According to ωB97X-D3(BJ), gaseous Li(Me-amd) (name: (N,N'-dimethylacetamidinato)lithium) has a Hirshfeld charge on the Li atom of 0.51 e and a Hirshfeld charge on the N,N'-dimethylacetamidinato ligand of -0.51 e. According to ωB97X-D3(BJ), gaseous LiCl (name: lithium chloride) has a Hirshfeld charge on the Li atom of 0.57 e and a Hirshfeld charge on the Cl atom of -0.57 e.